PBEsol predicts that SrLa7(010) (space group Immm) (11.4 Å slab) has a WF of 3.0 eV.
r2SCAN predicts that a slab model of the (110) surface of Zr3Ag5 (~7 Å thick, outermost Ag replaced by Au) has a WF of 4.3 eV.
PBEsol predicts that Sc5ZrSb6(010) (space group C2/m) (6.1 Å slab) has a WF of 4.1 eV.
PBEsol predicts that the (110) surface of Sc3MoN4 (space group P2/c) (7.9 Å film) has a WF of 2.6 eV.